formula	theory	remark	result
HgMgS (50% Hg)/GaPSb (37.5% Sb) heterostructure grown on GaAs(110)	HSE06 + spin-orbit coupling	this method failed a lab check: barrier for electrons	conduction-band offset (second layer minus the first layer) 0.936 eV
Al₀.₅₆₂₅Ga₀.₄₃₇₅P₀.₂₅Sb₀.₇₅/In₀.₀₆₂₅Al₀.₉₃₇₅As₀.₉₃₇₅Sb₀.₀₆₂₅ heterostructure grown on InP(110)	HSE06 + spin-orbit coupling	the electron barrier from the first layer into the second and hole barrier from the first layer into the second missed their lab checks	conduction-band offset (second layer minus the first layer) -0.132 eV
InGaAs (50% In)/Al₀.₅₆₂₅Ga₀.₄₃₇₅P₀.₃₇₅Sb₀.₆₂₅ heterostructure grown on InP(001)	HSE06 + spin-orbit coupling	the electron barrier from the first layer into the second and hole barrier from the first layer into the second missed their lab checks	conduction-band offset (second layer minus the first layer) 0.941 eV
InAlP (62.5% In)/GaPSb (31.25% Sb) heterostructure grown on GaAs(001)	HSE06 + spin-orbit coupling	the electron barrier from the first layer into the second and hole barrier from the first layer into the second missed their lab checks	conduction-band offset (second layer minus the first layer) 0.110 eV
InAlP (43.75% In)/GaAsP (37.5% P) heterostructure grown on GaAs(001)	HSE06 + spin-orbit coupling	-	conduction-band offset (second layer minus the first layer) 0.040 eV
Al0.125Ga0.875P0.6875Sb0.3125/Ge on Ge(110)	HSE06 + spin-orbit coupling	this method failed a lab check: barrier for electrons	conduction-band offset (second layer minus the first layer) -0.336 eV
In0.6875Al0.3125As/Al0.1875Ga0.8125As0.375Sb0.625 on InAs(001)	HSE06 + spin-orbit coupling	-	conduction-band offset (second layer minus the first layer) 0.342 eV; theoretical energy gap of the second layer 0.611 eV
In0.75Al0.25P/GaP0.75Sb0.25 on GaAs(001)	HSE06 + spin-orbit coupling	the electron barrier from the first layer into the second and hole barrier from the first layer into the second missed their lab checks	conduction-band offset (second layer minus the first layer) 0.106 eV
InAlP (43.75% In)/GaAs heterostructure grown on GaAs(110)	HSE06 + spin-orbit coupling	-	conduction-band offset (second layer minus the first layer) -0.160 eV
GaAsSb (81.25% Sb)/AlPSb (43.75% Sb) heterostructure grown on InP(001)	HSE06 + spin-orbit coupling	the electron barrier from the first layer into the second and hole barrier from the first layer into the second missed their lab checks	conduction-band offset (second layer minus the first layer) -0.120 eV
CdSe/In₀.₇₅Ga₀.₂₅P₀.₃₇₅Sb₀.₆₂₅ heterostructure grown on GaSb(110)	HSE06 + spin-orbit coupling	this method failed a lab check: barrier for electrons	conduction-band offset (second layer minus the first layer) 0.312 eV
In₀.₀₆₂₅Al₀.₅Ga₀.₄₃₇₅As/InAlP (43.75% In) heterostructure grown on GaAs(110)	HSE06 + spin-orbit coupling	-	conduction-band offset (second layer minus the first layer) -0.180 eV
InP/Al₀.₉₃₇₅Ga₀.₀₆₂₅P₀.₅Sb₀.₅ heterostructure grown on InP(001)	HSE06 + spin-orbit coupling	the electron barrier from the first layer into the second and hole barrier from the first layer into the second missed their lab checks	conduction-band offset (second layer minus the first layer) 0.435 eV
In₀.₂₅Al₀.₇₅As₀.₆₂₅P₀.₃₇₅/InP heterostructure grown on InP(001)	HSE06 + spin-orbit coupling	-	conduction-band offset (second layer minus the first layer) -0.397 eV
Si0.59375Ge0.40625/Si0.875Sn0.125 on Ge(001)	HSE06 + spin-orbit coupling	the electron barrier from the first layer into the second missed its lab check	conduction-band offset (second layer minus the first layer) -0.040 eV; valence-band offset (first layer minus the second layer) 0.142 eV; theoretical energy gap of the second layer 0.733 eV
Ge/Si₀.₄₀₆₂₅Ge₀.₅Sn₀.₀₉₃₇₅ heterostructure grown on Ge(001)	HSE06 + spin-orbit coupling	the electron barrier from the first layer into the second missed its lab check	conduction-band offset (second layer minus the first layer) -0.058 eV; valence-band offset (first layer minus the second layer) 0.205 eV; theoretical energy gap of the second layer 0.863 eV
InAlAs (43.75% In)/AlAsP (50% P) heterostructure grown on GaAs(110)	HSE06 + spin-orbit coupling	-	conduction-band offset (second layer minus the first layer) -0.078 eV
In₀.₁₈₇₅Ga₀.₈₁₂₅As₀.₁₈₇₅Sb₀.₈₁₂₅/InPSb (31.25% Sb) heterostructure grown on GaSb(001)	HSE06 + spin-orbit coupling	-	conduction-band offset (second layer minus the first layer) -0.150 eV; theoretical energy gap of the second layer 0.573 eV
In₀.₄₃₇₅Al₀.₃₇₅Ga₀.₁₈₇₅P/GaAs heterostructure grown on GaAs(001)	HSE06 + spin-orbit coupling	-	conduction-band offset (second layer minus the first layer) -0.227 eV
In₀.₆₈₇₅Al₀.₃₁₂₅As₀.₆₈₇₅Sb₀.₃₁₂₅/In₀.₃₁₂₅Ga₀.₆₈₇₅As₀.₃₁₂₅Sb₀.₆₈₇₅ heterostructure grown on InAs(001)	HSE06 + spin-orbit coupling	-	conduction-band offset (second layer minus the first layer) 0.047 eV; theoretical energy gap of the second layer 0.342 eV
InAs₀.₅P₀.₃₁₂₅Sb₀.₁₈₇₅/In₀.₁₈₇₅Ga₀.₈₁₂₅P₀.₂₅Sb₀.₇₅ heterostructure grown on InAs(001)	HSE06 + spin-orbit coupling	-	conduction-band offset (second layer minus the first layer) 0.523 eV; theoretical energy gap of the second layer 0.505 eV
GaPSb (31.25% Sb)/GaPSb (50% Sb) heterostructure grown on GaAs(001)	HSE06 + spin-orbit coupling	the electron barrier from the first layer into the second and hole barrier from the first layer into the second missed their lab checks	conduction-band offset (second layer minus the first layer) -0.088 eV
Ge/In₀.₀₆₂₅Ga₀.₉₃₇₅P₀.₆₈₇₅Sb₀.₃₁₂₅ heterostructure grown on Ge(110)	HSE06 + spin-orbit coupling	this method failed a lab check: barrier for electrons	conduction-band offset (second layer minus the first layer) 0.362 eV
GaSb/In0.0625Al0.9375As0.0625P0.1875Sb0.75 on GaSb(001)	HSE06 + spin-orbit coupling	the electron barrier from the first layer into the second and hole barrier from the first layer into the second missed their lab checks	conduction-band offset (second layer minus the first layer) 0.240 eV